Computed values

When rhodium thermal ALD on Rh(100), metal precursor [RhCl(CO)2]2, co-reactant O2 (doses: 10 Pa for 2 s then 100 Pa for 10 s, with 5 s purges) is calculated with a mean-field microkinetic model on rev-vdW-DF2 (worse than guessing on published processes) (remark: this model missed its lab check; the model has no sink for the precursor's carbon, so any that stays limits growth; saturation is unsure, as dense layers rebuild the surface; by-products leave only because the model's crowding weakens their binding; self-limited growth), the net growth per cycle (GPC) of Rh at 200 °C is 10 atoms/nm².